DFT results

| formula | symmetry | case | theory | remark | result |
|---|---|---|---|---|---|
| aqueous-phase rupture of the Si–O linkage by the HF/H$_{3}$O⁺ pair in titanium silicate modeled as the cluster Si(OH)$_{3}$-OTi(OH)$_{3}$ | - | associative reaction path, 1 M etchant as a preformed complex, 3 added explicit waters | LC-ωPBE-D3(BJ)/SMD//B3LYP-D4 | this method missed its lab check; the metal has fewer neighbors than in many solids, so may react far more easily than its film; the metal may hold too few waters; forms with a further bridge, which can be much lower, were left out | ΔG‡ at 25 °C (maximum rise in G from the reactants or any prior minimum) 33.8 kJ mol⁻¹; log10 of the Eyring rate constant per bond (s⁻¹) at 25 °C and 1 M preassociated etchant 6.9 |
| H interstitial near the amorphous HfO$_{2}$/monolayer MoS$_{2}$ interface | - | 0.4 Å on the monolayer MoS$_{2}$ side of interface 2, bonded to 1 oxygen at charge +1 but to 1 sulfur at charge -1 | HISS | one site in one model; one charge is only metastable; the same calculation in HSE06 missed its lab check | thermodynamic charge transition level ε(+1/0) relative to the valence band maximum of monolayer MoS$_{2}$ 4.45 eV; thermodynamic charge transition level ε(+1/-1) relative to the valence band maximum of monolayer MoS$_{2}$ 3.14 eV |
| yttrium at the coincidence interface joining the (111) face of copper to the tantalum-terminated (0001) face of trigonal Ta$_{2}$N | - | ground-state solute site, one solute per 0.72 nm² of interface, lattice-matched at 13:9 surface cells with a 13.9° twist, Ta$_{2}$N strained by -1.2% and -1.2% | DFT-r2SCAN | an idealized interface, with no sites tried inside the Ta2N | distance between the yttrium solute and its closest copper neighbor 2.57 Å; Bader charge of the Y solute 1.54 e; Hirshfeld magnetic moment of the Y solute 0.00 Bohr magnetons; atomic volume of the Y solute (Voronoi) 14.1 Å^3 |
| amorphous InGaZnO_x (In/Ga/Zn molar ratio 3/2/1) | - | In atom (bonded to 5 O; 3.25 Å from the defect) at an O vacancy holding one H (charge +1; as H on metal; the missing O was bonded to 3 In; nearest metals In at 2.0 Å, In at 2.5 Å, In at 3.2 Å, In at 3.3 Å and Ga at 3.5 Å) | DFT-r2SCAN | not checked against measurements; a learned potential made the glass; without the cell's charged background, about 0.2 eV higher per unit of positive charge; with the core hole its sign may differ | initial-state In 1s core-level shift (CLS) from the mean In binding energy in the defect-free film 0.39 eV; initial-state In 1s core-level shift (CLS) from the same atom's binding energy in the pristine structure 0.14 eV |
| Ti | P63/mmc | free-standing 0.76 nm thick (10-10) film, 6 atomic layers, both faces Ti-terminated and cut 0.85 Å above the next layer, 300 K, current along [0001] | RPBE on rescaled r²SCAN geometries | not checked against measurements; a lower magnetic state may have been missed; the relaxation wasn't fully converged; functionals differ widely on its moments | ballistic conductance per unit width G/W 6.11 G₀/nm; ballistic conductance per unit cross-sectional area 0.614 ×10¹⁵ S/m²; ratio of ballistic conductance per cross-sectional area to that of the bulk 0.890; (σ/τ)/(σ/τ)_bulk at equal constant τ 0.565; relative contribution of the majority spin channel to the total ballistic conductance 69 % |
| EtOH adsorbed on α-cristobalite SiO2(101) with 4.9 Si-H per nm² | - | coverage 0.61 per nm², intact | HSE06-D3//r²SCAN+rVV10 | not checked against measurements | E$_{ads}$ (negative for stable adsorption) -0.33 eV |
| reaction Al(C2H5)(EtCp)* → Al(C2H5)* + (EtCp)* on Al-terminated Ni2Al3(10-11) | - | - | harmonic transition-state theory on r²SCAN+rVV10//rev-vdW-DF2 | the same calculation in rev-vdW-DF2 missed its lab check on barriers; the saddle has no imaginary mode on a rigid slab; the barrier may be too low, as DFT didn't follow the whole path | common logarithm of the rate constant of the back reaction in s⁻¹ per site, at 300 °C and unit coverages 6.6 |
| rhombohedral antimony telluride | - | point defect $\mathrm{Cr_{i}}$ | DFT-HSE06 | an unsure finite-size correction; a lower state may be missing; a charge may not be stable; this method missed its lab check on levels | zero-phonon line (ZPL) for electron capture at q = +2 0.31 eV; Franck–Condon relaxation energy on electron trapping by the +2 charge state 0.09 eV; vertical emission energy for radiative electron capture by the +2 state 0.22 eV; PL FWHM (300 K, electron capture, initial charge +2) 0.16 eV |
| amorphous In-Ga-O with In:Ga = 1:5 | - | O atom (bonded to 1 In and 2 Ga at 1.80 to 2.18 Å), defect-free, melt-quenched sample 8 | HSE06 on r²SCAN geometries | such values missed their lab check; a learned potential made the glass; the sign means little, as η is near 1 | C_Q(¹⁷O) 4.09 MHz |
| hexagonal AuSn | P6$_{3}$/mmc | NiAs structure, sheared on the (10$\bar{1}$0) plane in the [$\bar{1}$2$\bar{1}$0] direction, all other stresses zero | DFT-r2SCAN | - | normal strain ε$_{n}$ across the shear plane at γ = 21% -0.4 %; normal strain ε$_{n}$ across the shear plane at γ = 24.5% -0.7 %; normal strain ε$_{n}$ across the shear plane at γ = 28% -1.1 % |
| Zr–O bond cleavage by F⁻ in the zirconium silicate cluster model Zr(OSiH$_{3}$)$_{2}$(OH)-OSiH$_{3}$ in aqueous solution | - | 3 extra explicit H2O, [etchant] = 1 M, incoming ligand coordinates to the metal first | r²SCAN-D4/SMD//B3LYP-D4 | this method missed its lab check; includes the metal's uptake of water; the metal may hold too few waters; forms with a further bridge, which can be much lower, were left out | complexation free energy at 25 °C (reactant complex minus separated reactants) -28.3 kJ mol⁻¹; G$_{rel}$ of the 1st TS (forming Zr–F bond, 25 °C, zero at separated reactants) 3.6 kJ mol⁻¹; free energy of intermediate 1 (bond not yet cleaved, new ligand other than water bound to the metal) at 25 °C with respect to the separated reactants -58.0 kJ mol⁻¹; free energy of the second transition state (2 hydrogen transfers) with respect to the isolated reactants at 25 °C -26.9 kJ mol⁻¹; ΔG(separated reactants → Int2) at 25 °C, with the bond still intact and a new ligand other than water on the metal -28.1 kJ mol⁻¹; ΔG‡ for Zr-O bond cleavage via TS3 measured from the separated reactants at 25 °C -6.7 kJ mol⁻¹ |
| monoclinic gallium oxide | - | point defect $\mathrm{Pb_{Ga}}$, octahedrally coordinated Ga site, q = +1, defect density 1e20 cm⁻³, without phonon-carrier scattering | r²SCAN + T-matrix and Boltzmann transport | this method missed its lab check on dopants that give free carriers; the defect's scattering is probably a little low; the longest shear waves are probably too slow | mean defect-induced phonon scattering rate at 1 THz 0.66 ns⁻¹ |
| one additional Co atom in an amorphous SiO$_{2}$ network carrying one OH group per six Si atoms | - | q = 0, mean over supercells | PBEsol on r²SCAN geometries | not checked against measurements; the glass is a bond-switching model; a saddle is unconfirmed; a lower path may be missing | migration energy barrier to a distance of 10 Å, referenced to the lowest site 1.98 eV |
| a free-standing (-111) film of 6 cation layers cut from monoclinic (P21/c) Hf0.5Zr0.5O2 | - | Hf and Zr in alternate planes, with 2 H2O taken up on each face, doped with 1 Ge for Hf per 44 Å² cell, dopants in the second cation layer at the face with the higher vacuum level before doping | r²SCAN+rVV10 | not checked against measurements | reaction energy for Ge doping that consumes rutile GeO$_{2}$ and yields monoclinic HfO$_{2}$ 1.012 eV per Ge |
| sphalerite-structure ZnS:Ca (8.33 at.% of cations) | - | zero pressure, one Zn$_{44}$Ca$_{4}$S$_{48}$ SQS | HSE06 on r²SCAN+rVV10 geometries | not checked against measurements | energy referenced to the wurtzite polymorph 1.1 meV per formula unit |
| amorphous In-Zn oxide (In:Zn = 1:3) | - | Zn atom (neighbours O at 1.93, 1.98, 2.02 and 2.04 Å; nearest metal Zn at 2.91 Å; 2.23 Å from the defect) at interstitial H (charge +1; as a hydroxyl; nearest metals Zn at 2.2 Å, Zn at 2.5 Å, In at 2.7 Å, In at 2.8 Å and Zn at 2.8 Å) | LAK ΔSCF on r²SCAN geometries | not checked against measurements; a learned potential made the glass; without the cell's charged background, about 0.2 eV higher per unit of positive charge | E$_{B}$(Zn 2p) − ⟨E$_{B}$(Zn 2p, defect-free film)⟩ 0.31 eV |
| saddle-point geometry for F migrating into the Si-terminated tetragonal WSi$_{2}$(112) surface | - | weakest-bound F_ads of 4 per cell (4.8 atoms nm⁻²), between its minimum-energy sites on the surface and in the first 2.15 Å below, coadsorbates staying on the surface | rev-vdW-DF2 | the saddle leads to a state with another adatom moved | maximum displacement of a substrate atom due to all F atoms in the supercell 2.38 Å; total strain energy of the substrate in the simulation cell, arising from all its F atoms 3.53 eV |
| Si diffusion along the Σ5 (310)[001] symmetric tilt grain boundary in fcc Ir | - | - | DFT-r2SCAN | this method missed its lab check | energy of Si in the substitutional position above its ground-state configuration there 0.03 eV; relative energy of the substitutional Si–vacancy pair on Ir sites, referenced to the most stable Si state there 1.16 eV; energy difference between the Si interstitial or interstitialcy and the most stable state of Si there 0.00 eV |
| the reaction iPr-dad* → CH3CH(CH3)NCHCH* + CH3CH(CH3)N* on Al-terminated NiAl(100) | - | iPr-dad: 1,4-diisopropyl-1,4-diazabutadiene | RPBE//rev-vdW-DF2 | - | forward barrier E$_{a}$,fwd, referenced to the adsorbed reactant 0.62 eV; transition-state energy referenced to the vapour-phase reactant -1.46 eV |
| bare Mo(110) | - | band of the antisymmetric deformation of CH3 bonded to In and Mo (the lower in wavenumber of 2 such; one mode per cell) at the reacting site after the step InMe3 → InMe2* + Me*, 1.1 nm² cell | rev-vdW-DF2 | such values missed their lab check in r2SCAN+rVV10; the product may have lower forms | harmonic vibrational frequency 1256 1/cm |
| gaseous CoEt(CO)4 | - | name: tetracarbonyl(ethyl)cobalt | PBE0-D3(BJ)//ωB97X-D3(BJ) | not checked against measurements | vertical detachment energy of the isomerized anion 2.37 eV |
| amorphous InGaZnO_x (In/Ga/Zn molar ratio 1/3/6) | - | O atom (bonded to 1 In and 2 Ga; 2.00 Å from the defect) at interstitial H (charge +1; as a hydroxyl; nearest metals Zn at 2.3 Å, Ga at 2.5 Å, Ga at 2.6 Å, Zn at 2.7 Å and Ga at 3.1 Å) | DFT-r2SCAN | such values missed their lab check; a learned potential made the glass | C_Q(¹⁷O) 4.05 MHz; asymmetry parameter η of the electric field gradient tensor 0.45 |
| a-HfO$_{2}$ functionalized with OH at 6.7 groups/nm² | - | surface O atom (bonded to 2 Hf, and to Ga of the adsorbate; 1.7 Å below the adsorbate-free surface's top heavy atom) beside intact adsorbed GaCl3, adsorbed at an areal density of 0.84/nm² | r²SCAN+rVV10 | one small patch, and a learned potential made the glass; a bond of the surface opens | minimum O–Hf bond length 2.11 Å; distance from O to its farthest bonded Hf neighbor 2.18 Å; O–Ga(ads) bond length 1.84 Å |
| cubic nickel disilicide | Fm$\bar{3}$m | Pt randomly substituted for Ni, concentration 36% on the nickel sublattice, 12.1 per 100 sites overall | r²SCAN on PBEsol geometries | - | DOS at E$_{F}$ 0.25 states/(eV atom) |